{"compound": "cobalt oxide (CoO2)", "system": "Ni dopant on a Co site in a sheet, substitution level 1/12", "method": "r²SCAN+rVV10", "work function [eV]": 8.0}
{"compound": "(010)-oriented Pt5NiGeSi2 surface", "space_group": "No. 38", "system": "17.3 Å slab", "method": "BEEF-vdW", "work function [eV]": 5.3}
{"compound": "(010)-oriented Sc2HfNiCu2Al3 surface", "space_group": "No. 38", "system": "17.9 Å slab", "method": "mBEEF", "work function [eV]": 3.6}
{"compound": "Ni5AsTe2", "system": "isolated sheet", "method": "r²SCAN+rVV10+SOC", "work function [eV]": 4.3}
{"compound": "V-W-Ru compound V5WRu4", "space_group": "No. 123", "system": "(110)-oriented surface, 4.2 Å slab", "method": "BEEF-vdW", "work function [eV]": 4.7}
{"compound": "zirconium zinc antimonide (ZrZn2Sb)", "space_group": "No. 119", "system": "(100)-oriented surface, 7.9 Å slab", "method": "GGA-PBEsol", "work function [eV]": 4.1}
{"compound": "yttrium rhodium antimonide (YRhSb)", "space_group": "No. 216", "system": "(110)-oriented surface, 6.9 Å slab", "method": "r²SCAN", "work function [eV]": 3.6}
{"compound": "Ti-Ni-Zn compound TiNi3Zn2", "space_group": "No. 164", "system": "(10-10)-oriented surface, 10.6 Å slab", "method": "HSE", "work function [eV]": 3.9}